Calculated properties

Within r2SCAN+rVV10, a shorted capacitor of polar (Pca21) Hf0.5Zr0.5O2 (001) between W(110) electrodes (8 cation planes thick, ordered alloy, bcc W strained to fit the film, abrupt single-domain model, polarization counted from cubic fluorite, polarized from bottom to top, with one added O atom between cation planes 6 and 7 from the bottom, one per 79 Å², neutral cell, planes counted from the interface that the polarization points away from) (remark: not checked against measurements; the added atom left the layer that it was put in) is found to have a band shift due to the defect at cation plane 7, relative to EF of 0.22 eV and a band shift due to the defect at cation plane 8, relative to EF of -0.11 eV.